Computed values

Compound & Symmetry & Case & Method & Result \\
\hline
1T-hafnium ditelluride & P-3m1 & Mg substituting for Hf, dopant: Mg, 25% & HSE06 hybrid DFT & density of states within about 0.4 eV of the Fermi level 0.400 states/eV per atom \\
orthorhombic Al4Ni3Co & Pmmm & Au substituting for Co, substituted fraction x = 1/4 & SOGGA & density of states within about 0.4 eV of the Fermi level 0.490 states/eV per atom; spin polarisation near the Fermi level -2.85 %; net spin moment of the cell 0.950 μB; largest spin moment on one atom 0.343 μB \\